Computed values

Q: What does PET-OMat-S (machine-learned potential) give for C6NbSi5 (space group P3m1)?
A: The lowest optical phonon at the zone centre (negative if imaginary) is 57.47 cm⁻¹.